DFT results

Si (silicon), defect pair of sulfur on a lattice site and platinum on a lattice site, charge 0, spin 1, about C3v symmetry, nucleus: Pt with 3 Si at 2.32 to 2.33 Å and 1 S at 2.42 Å, part of the defect and with the most spin
functional: r2SCAN on HSE06 geometries
remark: transition-metal guests' couplings missed their lab check; the ground state is unsure; sensitive to the k-mesh; much of the isotropic part may be the PAW potential's error; rough, as it's sensitive to the k-mesh; the orbital term is left out, and may be large; in a test radical the isotropic part was over 25% off the all-electron value
average of the three principal values of the ¹⁹⁵Pt hyperfine tensor: -394 MHz

ZrO<sub>2</sub> (zirconium dioxide) (P2<sub>1</sub>/c, No. 14), (010) face, monoclinic baddeleyite (a < b < c, β = 99°), 15.7 Å thick slab, 1×1 surface cell relaxed, cut across a 0.08 Å interplanar gap, symmetric O termination, Zr atom lying 1.05 Å beneath the outermost atom
functional: r2SCAN
remark: may depend on the slab's thickness; the slab may have begun to change phase, so it may depend on the thickness
lowest of the 2 distinct outward atomic displacements from the truncated-bulk position: -0.39 Å
outward displacement from the bulk site, higher of its 2 distinct values: 0.05 Å
lateral shift from the ideal bulk position, minimum of 2 distinct values: 0.17 Å
Δr<sub>∥</sub> from the bulk site, the larger of its 2 distinct values: 0.35 Å
QTAIM charge (lower of the 2 different values it takes): 2.62 e
q<sub>Bader</sub> (higher of 2 distinct values): 2.64 e

V_N near the Al<sub>2</sub>SiO<sub>5</sub>/GaN(0001) interface, GaN side of interface 2, the N-face (000-1) of GaN facing Al<sub>2</sub>SiO<sub>5</sub>, 6.2 Å in, 4 Ga neighbours
functional: TASK
remark: one site in one model; the same calculation in HSE06 missed its lab check
trap energy E<sub>T</sub> − E<sub>V</sub> for the +1/0 transition, with respect to the GaN valence band: 2.54 eV
trap energy E<sub>T</sub> − E<sub>V</sub> for the 0/-1 transition, with respect to the GaN valence band: 2.60 eV

HfO<sub>2</sub>:In (Pca2₁, 6.25% cation-site substitution, 1.56% of O sites vacant for charge balance), epitaxially strained to the (111) plane of the polar phase at -2% biaxial strain, in its own lowest-energy orientation, single Hf<sub>30</sub>In<sub>2</sub>O<sub>63</sub> SQS
functional: r2SCAN
remark: not checked against measurements
energy relative to the polar o-phase (Pca2_1) film: 0.0 meV per formula unit

zinc-blende GaAs (F-43m), Cu on Ga's site next to O on As's site, charge -1
functional: r2SCAN
remark: such values missed their lab check; one k-point can split like atoms by about 0.3 eV
initial-state As 3d core-level shift (CLS) in binding energy vs. pristine bulk, mean over 3 atoms 3.1 Å from the defect centre: -0.72 eV
initial-state As 3d core-level shift (CLS) in binding energy vs. pristine bulk, mean over 2 atoms 4.0 Å from the defect centre: -0.14 eV
initial-state As 3d core-level shift (CLS) in binding energy vs. pristine bulk, mean over 3 atoms 5.0 Å from the defect centre: -0.14 eV

reaction Al(dmap)(CH3)2* → Al(CH3)2* + dmap* on Al/Cu-terminated η2-CuAl(001) (axes b < c < a), dmap: 1-dimethylamino-2-propoxide
functional: harmonic transition-state theory on r2SCAN+rVV10//rev-vdW-DF2
remark: the same calculation in rev-vdW-DF2 missed its lab check on barriers; the barrier may be too low, as DFT didn't follow the whole path
200 °C forward rate constant, log10(k/s⁻¹): 0.6
300 °C forward rate constant, log10(k/s⁻¹): 2.8
400 °C forward rate constant, log10(k/s⁻¹): 4.3
log10 of the reverse rate constant in s⁻¹ at 300 °C, per site at unit coverages: 6.0
log10 of the reaction probability per incident gas molecule at 300 °C: 0.0

amorphous In-Zn-O with In:Zn = 1:2, O atom (bonded to 1 In and 3 Zn; 3.04 Å from the defect) at an O vacancy holding one H (charge -1; as H on metal; the missing O was bonded to 4 Zn; nearest metals Zn at 1.6 Å, Zn at 1.6 Å, Zn at 1.8 Å, Zn at 2.1 Å and Zn at 3.3 Å)
functional: r2SCAN
remark: not checked against measurements; a learned potential made the glass; it may ionize in a larger cell; metals trap two of the electrons, and in HSE06 such forms are almost never as stable as charge +1; without the cell's charged background, about 0.2 eV higher per unit of positive charge; with the core hole its sign may differ
O 1s binding energy shift without final-state effects, relative to the O average in the defect-free film: 0.11 eV
O 1s binding energy shift without final-state effects, relative to the same atom in the absence of the defect: 0.17 eV

amorphous HfO<sub>2</sub> on single-layer MoS<sub>2</sub>, O atom (bonded to 2 Hf at 2.15 to 2.22 Å with an angle of 96°; 0.0 Å from the defect's centre; 1.2 Å into the amorphous HfO2 from the interface) at an O dangling bond (backed by two Hf) (charge 0; spin moment 1 μB; 1.2 Å into the amorphous HfO2 from the interface) in a stack
functional: HSE06 on HSE06+D3(BJ) geometries
remark: one small model of the interface
IAO partial charge on O in the ground state: -0.50 e